Compound, System, Theory, Remark, Energy change on moving the solute from a substitutional site in bulk Ru to the most stable segregation site [eV]
Mo impurity at the (11-22) symmetric tilt boundary with [1-100] tilt axis in hexagonal close-packed Ru, 1 solute atom per 0.95 nm², DFT-PBEsol, the same calculation in r2SCAN missed its lab check, -0.17